DFT (PBEsol) gives Ga₂Al₃O₈ (C2/m) (+2% equibiaxial strain in (010)) an electronic density of states near the Fermi level (within about 0.4 eV) of 0.413 states/eV per atom, a strain energy Es of 8.374 meV/atom and an average of the two in-plane principal stresses (tension taken as positive) of 6.572 GPa.
HSE06 hybrid DFT predicts that HfZr₃Nb₂N₆ (P-6m2) has an electronic density of states near the Fermi level (within about 0.4 eV) of 0.285 states/eV per atom.
rVV10 predicts that CuNiBi₂In₈ (I4/mmm) has an electronic density of states near the Fermi level (within about 0.4 eV) of 0.459 states/eV per atom.
BEEF-vdW gives RuAl (R-3m) an electronic density of states near the Fermi level (within about 0.4 eV) of 0.821 states/eV per atom.
r²SCAN+rVV10 predicts that SrNiSi2 (C2/m) has an electronic density of states near the Fermi level (within about 0.4 eV) of 0.342 states/eV per atom.
HSE06 hybrid DFT predicts that ZrMoN₂ (P312) (using the TiMoN₂ cell parameters) has an electronic density of states near the Fermi level (within about 0.4 eV) of 0.204 states/eV per atom.
r2SCAN meta-GGA gives HfB (P2₁/m) an electronic density of states near the Fermi level (within about 0.4 eV) of 0.464 states/eV per atom.
optB88-vdW gives Au (I4/mmm) an electronic density of states near the Fermi level (within about 0.4 eV) of 0.286 states/eV per atom, a direction-averaged ωp of 8.890 eV and a (ρλ)_avg over directions of 8.623 10⁻¹⁶ Ω m². In experiments on Au (phase not stated), the plasma energy is 9.03 eV (Drude parameter).